rev-vdW-DF2 predicts that a bilayer of ZrSSe (Se-Zr-S from the bottom) on GaSe in AbbA CaB stacking (sites lettered from the bottom, anions in capitals, strained to a common lattice) (remark: not checked against measurements; sensitive to the choice of valence shells) has a total energy with respect to AbbA BcA stacking of 13.90 meV per unit cell and a vertical separation between the closest atomic planes of neighboring layers of 3.181 Å. HSE06-D3(BJ) on r2SCAN+rVV10 geometries gives a parallel bilayer of MgCl2 on GaS in AbbA AbC stacking (stacking notation starts at the bottom, capitals mark anions, common in-plane lattice imposed on the layers) (remark: not checked against measurements; sensitive to the layer spacing, which this method didn't relax) a total energy with respect to AbbA BcA stacking of 65.91 meV per unit cell.